Simulation summary

[DFT (PBE)] trigonal Cd₃SeTe₂ (space group P3m1, #156), neutral cadmium antisite on the selenium site, 24-atom simulation cell, with respect to the elemental phases: formation energy E_f = 2.81 eV
[PET-OMat-S (machine-learned potential)] rhombohedral FePtSi₄ (space group R-3m, #166): atomic volume = 14.5 Å³ per atom
[SevenNet-0+D3(BJ) (machine-learned potential)] monoclinic Sb₄Se₃SI₄ (space group Pm, #6): atomic volume = 30.6 Å³ per atom
[rVV10] tetragonal tin disulfide (space group I-42d, #122), (110)-oriented surface, slab thickness = 15.2 Å: ionization energy = 6.65 eV [lab value: SnS2 (P-3m1): ionisation energy 6.44 eV (single crystal, 300 K, slight surface contamination, possible band bending, XPS)]
[DFT (PBEsol)] rhombohedral ordered Sn₀.₅Ge₀.₅Se₀.₅Te₀.₅ (space group R3m, #160), phosphorus replacing tellurium, site fraction 1/7: substitutional energy = 0.69 eV
[r2SCAN meta-GGA] monoclinic aluminum tantalate (space group C2/m, #12), (001)-oriented surface, slab thickness = 12.4 Å: computed Eg = 4.32 eV
[PET-MAD-S 1.6 (machine-learned potential)] trigonal ordered In₀.₅Ga₀.₅N (space group P3m1, #156): ΔHf = -0.32 eV atom⁻¹
[r2SCAN+rVV10] monoclinic molybdenum ditelluride, 2D sheet, layer count 2 (remark: doubtful: the average over energy may be far from the value at the Fermi level itself, and can even change the other way): DOS near EF (about ±0.2 eV) = 0.200 states/eV per atom